compound & space group & functional & calculated smallest direct gap [eV] \\
\hline
TaO2H & R3m, No. 160 & QSGW & 5.816 \\